| crystal | symmetry | functional | result |
|---|---|---|---|
| Mg3 Sc4 Th1 | P4/mmm, no. 123 | DFT (r2SCAN) | shortest Sc–Mg bond length 3.10 Å; shortest Th–Sc bond length 3.36 Å |
| Cr4 Cu1 Pt15 | P4/mmm, no. 123 | DFT (r2SCAN) | shortest Cr–Pt bond length 2.74 Å; shortest Pt–Cu bond length 2.74 Å; distance between nearest platinum atoms 2.74 Å |